First-principles data

crystal  space group  system  theory  Mn⁴⁺ ²E line position calculated with r²SCAN+U [eV]
Ba₂LuNbO₆  No. 87  ion: Mn4+  r2SCAN+U, scaled to measurement  1.82